DFT results

Cl diffusion along the coincidence interface of Rh(111) with O-terminated α-quartz SiO2(0001), matched at 13:4 surface cells, rotated by 13.9°, SiO2 strained by -1.5% and -1.5% / PBEsol (remark: the same calculation in r2SCAN missed its lab check; an idealized interface) / relative energy of substitutional Cl, referenced to the most stable Cl state there 0.28 eV